Cd2Mg4S5Se [R3m] by DFT (r2SCAN) (remark: without LO-TO splitting) → top zone-centre optical mode 397 cm-1